DFT results

## removal of one oxygen atom from an isolated MnO3Cl molecule to leave MnO2Cl
B2GP-PLYP-D3(BJ)//ωB97X-D3(BJ) results
remark: not checked against measurements; the double hybrid and the other functionals disagree; a ground state's spin is unsure; spin-contaminated
bond strength (BDE, 0 K): 6.54 eV

## the reaction SiClI2* → SiClI* + I* on Si-terminated ZrSi2(021) (axes c < a < b)
harmonic transition-state theory on r²SCAN+rVV10//rev-vdW-DF2 results
remark: the same calculation in rev-vdW-DF2 missed its lab check on barriers
log10(kf/s⁻¹) at 200 °C: 9.1
log10(kf/s⁻¹) at 300 °C: 9.7
log10(kf/s⁻¹) at 400 °C: 10.2
lg(k_rev/s⁻¹) at 300 °C, site-normalised, unit coverages: 0.5